compound & symmetry & theory & CIE L* & redness (a*) & b* coordinate in CIELAB colour space & CIELAB chroma \\
\hline
ordered CaPd$_2$Sb$_{0.5}$As$_{1.5}$ & P-4m2, no. 115 & r²SCAN & 77 & 4 & 29 & 29 \\
Al$_2$AgV & P4/mmm, no. 123 & r²SCAN & 76 & 3 & 2 & 3 \\